r2SCAN gives AgCdGaSe2Te (Cc, monoclinic) an enthalpy of mixing ΔH_mix from the Cc end members AgCdGaTe3 and AgCdGaSe3 of 16.18 meV/atom.